Relaxed structures from a DFT study of the aqueous equilibrium [Mn(H3SiO4)(H2O)5]⁺ + H3SiO4⁻ ⇌ [Mn(H3SiO4)2(H2O)4] + H2O; ligand, in any protonation state: silicate

They can include metastable forms and fragments. Learned potentials proposed many of the starting structures.

A dissolved species (14 H, 1 Mn, 12 O and 2 Si atoms, sextet), relaxed in B3LYP-D4 in a continuum of water:
29
pbc="F F F"
Mn -0.977 -0.312 -0.342
O -0.577 1.032 -1.87
Si 0.841 1.74 -1.959
O 2.105 0.692 -1.825
O 0.89 2.837 -0.688
O 1.186 2.546 -3.361
O 0.995 -1.066 -0.127
Si 1.739 -1.321 1.25
O 1.935 0.034 2.177
O 0.816 -2.411 2.122
O 3.246 -1.943 1.006
O -3.105 0.485 -0.132
O -1.686 -1.651 1.343
O -1.661 -1.956 -1.742
O -0.365 1.354 1.247
H 1.847 -0.051 -1.21
H 1.729 3.289 -0.513
H 0.63 3.306 -3.587
H 1.17 0.643 2.098
H 1.028 -2.544 3.058
H 3.84 -2.031 1.766
H -3.357 1.103 -0.837
H -3.816 -0.175 -0.109
H -0.887 -2.029 1.784
H -2.191 -1.212 2.044
H -2.36 -2.541 -1.408
H -1.974 -1.656 -2.61
H -1.089 1.78 1.73
H 0.05 2.059 0.694

A dissolved species (12 H, 1 Mn, 11 O and 2 Si atoms, sextet), relaxed in B3LYP-D4 in a continuum of water:
26
pbc="F F F"
Mn 0.382 1.226 0.072
O 0.504 -0.535 -1.042
Si 0.991 -2.008 -0.694
O 1.549 -2.897 -1.971
O 2.231 -1.853 0.416
O -0.181 -2.99 -0.091
O -2.295 -1.58 0.996
Si -2.498 -0.132 0.189
O -1.537 1.018 0.722
O -2.215 -0.516 -1.392
O -4.109 0.201 0.34
O 0.548 3.242 1.089
O 2.086 0.652 1.334
O 0.683 2.414 -1.761
H 2.334 -2.565 -2.431
H 2.594 -2.65 0.83
H -0.94 -2.549 0.357
H -2.283 -1.549 1.964
H -1.239 -0.563 -1.543
H -4.402 1.09 0.089
H -0.08 3.363 1.819
H 1.414 3.479 1.458
H 1.987 0.759 2.292
H 2.269 -0.309 1.173
H 1.107 3.284 -1.697
H 1.101 1.969 -2.516

A dissolved species (10 H, 1 Mn, 10 O and 2 Si atoms, sextet), relaxed in B3LYP-D4 in a continuum of water:
23
pbc="F F F"
Mn -0.803 0.623 1.121
O -0.317 0.772 -0.847
Si -0.434 -0.308 -2.014
O -1.766 -1.249 -1.645
O -0.62 0.301 -3.535
O 0.896 -1.255 -2.188
O 0.953 0.112 1.934
Si 2.27 -0.017 1.042
O 2.358 1.147 -0.126
O 2.336 -1.446 0.186
O 3.674 0.029 1.903
O -1.82 2.309 1.944
O -2.235 -0.988 0.985
H -3.153 -0.807 1.244
H -1.813 2.447 2.906
H 1.43 -1.411 -1.375
H 2.161 -2.267 0.67
H -1.414 0.826 -3.714
H 1.485 1.25 -0.57
H 3.753 0.702 2.596
H -1.955 -2.023 -2.196
H -2.73 2.49 1.655
H -2.255 -1.237 0.024

A dissolved species (14 H, 1 Mn, 12 O and 2 Si atoms, sextet), relaxed in B3LYP-D4 in a continuum of water:
29
pbc="F F F"
Mn -0.49 0.241 -0.871
O 0.411 -1.597 -1.234
Si 1.721 -2.052 -0.462
O 2.748 -0.801 -0.13
O 2.599 -3.221 -1.236
O 1.403 -2.707 1.046
O 0.764 0.821 0.725
Si 0.526 0.701 2.293
O -1.098 0.86 2.681
O 1.381 1.797 3.189
O 0.936 -0.752 2.935
O -2.101 -0.559 0.542
O 0.791 1.424 -2.342
O -1.696 2.204 -0.708
O -1.885 -0.165 -2.632
H 2.211 -0.035 0.203
H 2.694 -3.132 -2.195
H 0.709 -3.381 1.092
H -1.477 1.75 2.635
H 1.41 2.709 2.865
H 1.109 -1.488 2.301
H -1.985 -0.083 1.397
H -3.018 -0.399 0.27
H 1.216 2.211 -1.966
H 0.343 1.738 -3.144
H -2.584 2.099 -0.332
H -1.83 2.695 -1.535
H -2.041 -1.108 -2.804
H -2.768 0.234 -2.581

A dissolved species with 12 outer waters (38 H, 1 Mn, 24 O and 2 Si atoms, sextet), relaxed in B3LYP-D4 in a continuum of water:
65
pbc="F F F"
Mn -1.131 -0.54 0.165
O -0.572 1.024 -1.068
Si 0.891 1.332 -1.615
O 1.913 0.056 -1.461
O 1.482 2.654 -0.815
O 0.912 1.673 -3.248
O 0.757 -1.487 0.347
Si 1.39 -1.874 1.753
O 1.565 -0.545 2.743
O 0.355 -2.935 2.508
O 2.885 -2.54 1.623
O -3.37 0.199 0.093
O -2.057 -1.953 1.76
O -1.799 -1.991 -1.43
O -0.729 0.779 2.031
H 1.59 -0.596 -0.768
H 2.357 3.033 -1.091
H 0.19 2.287 -3.556
H 0.78 0.05 2.693
H 0.632 -3.286 3.393
H 3.336 -2.776 2.468
H -3.432 0.725 -0.734
H -3.897 -0.612 -0.063
H -1.298 -2.421 2.188
H -2.466 -1.381 2.439
H -2.662 -2.35 -1.136
H -1.977 -1.576 -2.311
H -1.559 0.799 2.553
H -0.489 1.721 1.824
O -1.198 3.207 -3.945
H -1.891 2.693 -3.462
H -1.429 3.127 -4.883
O 0.126 3.281 1.453
H 0.641 3.123 0.621
H -0.588 3.883 1.194
O -2.284 -0.789 -3.843
H -1.401 -0.686 -4.286
H -2.835 -1.291 -4.461
O 3.518 -0.337 4.62
H 3.125 -0.116 5.478
H 2.765 -0.322 3.977
O 0.226 -0.478 -4.832
H 0.286 -0.195 -5.757
H 0.546 0.294 -4.306
O -2.776 1.549 -2.367
H -1.911 1.409 -1.871
H -2.796 0.772 -2.965
O 3.856 3.604 -1.714
H 3.892 4.573 -1.73
H 3.756 3.333 -2.661
O 3.849 -2.985 4.17
H 3.86 -2.033 4.453
H 4.709 -3.358 4.415
O 1.345 -3.912 4.844
H 2.286 -3.64 4.726
H 1.045 -3.444 5.638
O 3.33 2.599 -4.218
H 3.169 3.266 -4.903
H 2.435 2.269 -3.966
O -4.105 -2.529 0.022
H -3.494 -2.587 0.789
H -4.779 -3.212 0.149
O -3.297 0.308 2.889
H -3.977 0.674 3.474
H -3.598 0.473 1.971
